Simulation summary

PBEsol gives rhombohedral intermetallic AgCu2In4 (space group R-3m, #166) (remark: without LO-TO splitting) a highest-frequency Γ mode without LO–TO splitting of 196 cm⁻¹.